According to DFT (r2SCAN), Ga₄In₂PAs₅ (space group Pmm2) has an energy of formation of -0.4 eV/atom.